Calculated properties

Task: estimate the GGA-PBEsol result for tetragonal InPu(110) surface (space group P4/mmm) (13.2 Å thin film).
Answer: DOS near E$_F$ (about ±0.2 eV) 3.049 states/eV per atom, spin polarization near E$_F$ 84.66 % and highest spin moment of any atom 5.194 μ_B

Task: estimate the HSE result for trigonal Ni$_3$Pt$_2$Co (space group P3m1).
Answer: DOS near E$_F$ (about ±0.2 eV) 0.307 states/eV per atom, spin polarization near E$_F$ -18.59 % and highest spin moment of any atom 2.080 μ_B

Q: What does DFT-LDA give for tetragonal Ir$_4$BaSi$_4$(001) surface (space group I4/m) (8.2 Å thin film)?
A: The DOS near E$_F$ (about ±0.2 eV) is 0.503 states/eV per atom.

Task: estimate the v2-sregTM result for tetragonal RhCr(110) surface (space group P4/mmm) (5.5 Å thin film).
Answer: DOS near E$_F$ (about ±0.2 eV) 1.497 states/eV per atom, spin polarization near E$_F$ 42.00 % and highest spin moment of any atom 3.360 μ_B

Q: What does HSE give for a (0001) film of Nb4W3 (about 13 Å thick ({111} on the underlying cubic axes)) (remark: doubtful)?
A: The DOS near E$_F$ (about ±0.2 eV) is 0.611 states/eV per atom.

Task: estimate the HSE12+SOC result for cubic AgAuYMg (space group F$\bar{4}$3m).
Answer: DOS near E$_F$ (about ±0.2 eV) 0.461 states/eV per atom and Fermi velocity averaged over the Fermi surface 6.586 10⁵ m/s

Q: What does GGA-PBEsol give for orthorhombic Sn$_2$Si$_3$C$_4$Ge(010) surface (space group Imm2) (3.4 Å thin film) (remark: doubtful)?
A: The DOS near E$_F$ (about ±0.2 eV) is 0.229 states/eV per atom.

Q: What does HSE give for hexagonal Sn$_2$In$_3$NiY$_3$ (space group P$\bar{6}$2m)?
A: The DOS near E$_F$ (about ±0.2 eV) is 0.407 states/eV per atom.